First-principles data

symmetric (101)[010] tilt GB in CuAl₂ (θ phase) decorated with B interstitials, solute coverage of 1.08 nm⁻² / RPBE (remark: not checked against measurements; a lower structure of the clean boundary exists) / segregation energy from the same sort of site in bulk CuAl2 (negative if bound) (most stable site): -0.30 eV